DFT results

According to r2SCAN+rVV10, monoclinic As4 Br4 Cd5 Hg3 (P2/m, No. 10) has an electron effective mass of 0.19 electron masses.
According to PBEsol, cubic Mg7 Pd8 Sn8 Tm1 (F-43m, No. 216) has an energy to lift an f electron into the empty bands, in the Hubbard-I limit of 4.8 eV.
At the Boltzmann equation in PET-OMat, on a structure that the potential relaxed and DFT didn't level, rhombohedral As8 Ba3 Ce3 Pa1 Rb1 (R-3m, No. 166) (temperature: 300) shows a share of the lattice thermal conductivity that is tunnelling between modes at 300 K by the Boltzmann equation in a learned potential of 4.86 %, a share of the heat-carrying phonons' scattering that is by four-phonon collisions at 300 K by the Boltzmann equation in a learned potential of 7.6 %, a free path beyond which half of the heat is carried at 300 K by the Boltzmann equation in a learned potential of 31.1 nm, a lattice thermal conductivity along a at 300 K by the Boltzmann equation in a learned potential of 3.21 W/(m K), a lattice thermal conductivity along b at 300 K by the Boltzmann equation in a learned potential of 3.21 W/(m K) and a lattice thermal conductivity along c at 300 K by the Boltzmann equation in a learned potential of 4.41 W/(m K).
At the r²SCAN level, the (001) face of tetragonal Al1 As4 Ga1 Hg1 Si1 (P-42₁m, No. 113) shows a surface energy of 0.79 J/m².
At the HSE06 level, trigonal Ag1 Bi1 S2 Se1 Sn1 (P3m1, No. 156) shows a theoretical least direct gap of 0.91 eV.
According to r2SCAN0, monoclinic Mg1 O6 Pa2 (C2/c, No. 15) has a theoretical least direct gap of 5.98 eV, a density of 8.74 g/cm³ and an energy above competing phases of -20 meV/atom.
At the a learned potential, harmonic, on a structure that the potential relaxed and DFT didn't level, orthorhombic Ba1 In1 O1 (Pmma, No. 51) shows a lowest optical phonon at Γ (negative if imaginary) by a learned potential of 31 cm⁻¹, a highest phonon at Γ without the LO shift by a learned potential of 382 cm⁻¹, a lowest phonon among the waves that double the cell (negative if imaginary) by a learned potential of 13 cm⁻¹, a most imaginary phonon (negative, or 0 if there is none) by a learned potential of 0 cm⁻¹, a top of the phonon spectrum by a learned potential of 390 cm⁻¹ and a mean phonon frequency by a learned potential of 137 cm⁻¹.
At the r²SCAN level, the (10-13) face of hexagonal C1 N1 Nb2 (P6₃/mmc, No. 194) shows a surface energy of 2.21 J/m².